{"compound": "platinum silicide", "space_group": "No. 216", "method": "r²SCAN", "bulk modulus K [GPa]": 135}
{"compound": "NaY2FeO6", "space_group": "No. 148", "method": "r²SCAN", "electron effective mass [m₀]": 1.91}
{"compound": "BaIn2P2", "space_group": "No. 194", "method": "GGA-PBEsol", "remark": "doubtful: the gap is so narrow that the bands may be crossed or inverted", "theoretical minimum direct band gap [eV]": 0.134}
{"compound": "AgSbSSe", "space_group": "No. 160", "system": "with the lattice vectors of AgAuSSe", "method": "GGA-PBE", "electronic DOS in a window of about ±0.2 eV centered on the Fermi energy [states/eV per atom]": 0.434, "mean Fermi velocity ⟨vF⟩ [10⁵ m/s]": 3.672}
{"compound": "B1 mercuric telluride", "method": "GGA-PBEsol", "electronic DOS in a window of about ±0.2 eV centered on the Fermi energy [states/eV per atom]": 0.538, "mean Fermi velocity ⟨vF⟩ [10⁵ m/s]": 7.831}
{"compound": "Zr2Pt2Te3Se5", "system": "isolated sheet", "method": "GGA-PBE", "remark": "doubtful", "vacuum work function [eV]": 4.7}
{"compound": "ordered Sc0.75In0.25N", "space_group": "No. 12", "system": "biaxially strained by -1.5% in the (001) plane", "method": "GLLB-SC", "orientationally averaged effective hole mass (harmonic average) [m₀]": 0.736}
{"compound": "ordered Mo0.5W0.5B4", "space_group": "No. 12", "method": "GGA-PBEsol", "volume [Å^3/atom]": 8}
{"compound": "BaLiTeF", "space_group": "No. 129", "method": "r²SCAN", "remark": "doubtful: it includes the strain energy of another functional's geometry", "E_form [eV/atom]": -2.6}
{"compound": "NiPt", "space_group": "No. 3", "system": "-1.6% axial strain in the [001] direction", "method": "GGA-PBE", "volume [Å^3/atom]": 13}
{"compound": "ordered Si0.5Ge0.5", "space_group": "No. 44", "method": "Tersoff (force field)", "volume [Å^3/atom]": 21}
{"compound": "InGaN2", "space_group": "P3m1", "system": "P3m1 order with 12% unlike pairs", "method": "MACE-MPA-0+D3(BJ) (machine-learned potential)", "volume [Å^3/atom]": 14}
{"compound": "HfNbN2", "space_group": "No. 123", "method": "GGA-PBEsol", "unit-cell edge length a [Å]": 3.138, "lattice parameter c [Å]": 4.440, "density [g/cm³]": 11.37, "average nearest-neighbor distance ⟨dNN⟩ [Å]": 2.219}
{"compound": "Zr4Al3C6", "space_group": "No. 194", "system": "+3% [0001] uniaxial strain, lateral dimensions fixed", "method": "r²SCAN", "theoretical band gap Eg [eV]": 0.0}
{"compound": "GeC", "space_group": "P63/mmc", "method": "PBE+D3(BJ)", "volume [Å^3/atom]": 18}
{"compound": "geikielite (MgTiO3)", "space_group": "R-3", "method": "LAK", "remark": "doubtful", "electron effective mass [m₀]": 4.00}
{"compound": "YCr5Fe7", "space_group": "No. 44", "system": "biaxially strained by +2% in the (001) plane", "method": "PET-OMat-S (machine-learned potential)", "strain energy [meV atom⁻¹]": 8.170, "mean in-plane normal stress in the tension-positive convention [GPa]": 5.149}
{"compound": "ilmenite-type magnesium metastannate", "space_group": "No. 148", "method": "revPBE", "volume [Å^3/atom]": 12}
{"compound": "BaTiO3", "space_group": "Amm2", "system": "-1.6% biaxial strain in the (001) plane", "method": "GGA-PBE", "strain energy [meV atom⁻¹]": 6.882, "mean in-plane normal stress in the tension-positive convention [GPa]": -5.175}
{"compound": "YScInN3", "space_group": "P3m1", "method": "GGA-PBEsol", "electron effective mass [m₀]": 0.50}
{"compound": "Cs2FeGaS4", "space_group": "No. 5", "method": "GGA-PBE", "net magnetic moment μ [μ_B/atom]": 0.0}
{"compound": "CoNiAl2", "space_group": "No. 123", "system": "biaxially strained by -3.6% in the (110) plane", "method": "GGA-PBEsol", "electronic DOS in a window of about ±0.2 eV centered on the Fermi energy [states/eV per atom]": 0.498, "mean Fermi velocity ⟨vF⟩ [10⁵ m/s]": 4.666, "maximum site-projected spin moment [μ_B]": 0.000, "strain energy [meV atom⁻¹]": 9.232, "mean in-plane normal stress in the tension-positive convention [GPa]": -3.648}
{"compound": "IrNiSi4", "space_group": "No. 123", "method": "GGA-PBE", "E_form [eV/atom]": -0.4}
{"compound": "PbSnO2", "space_group": "No. 36", "method": "LDA", "remark": "doubtful", "orientationally averaged effective hole mass (harmonic average) [m₀]": 1.562}